First-principles data

formula  method  remark  result
single F-for-O substitution in an amorphous oxide with cation composition In:Ga:Zn = 4:1:1  DD-PBE0  a learned potential made the glass; not checked against measurements; the sites that gave a value needn't be typical  standard deviation over sites of the reaction energy of filling the O vacancy (from ½F2, charge +2 when empty and +1 when filled, Fermi level at the conduction band minimum) 0.34 eV
Cl on O's site in amorphous In-Zn oxide (In:Zn = 1:2)  HISS  a learned potential made the glass; not checked against measurements; the sites that gave a value needn't be typical  standard deviation over sites of the reaction energy of filling the O vacancy (from ½Cl2, charge +2 when empty and +1 when filled, Fermi level at the conduction band minimum) 0.92 eV
single Cl-for-O substitution in an amorphous oxide with cation composition In:Ga:Zn = 1:1:2  DFT (r2SCAN)  a learned potential made the glass; not checked against measurements; the sites that gave a value needn't be typical  standard deviation over sites of the reaction energy of filling the O vacancy (from ½Cl2, charge 0 when empty and +1 when filled, Fermi level at the conduction band minimum) 0.30 eV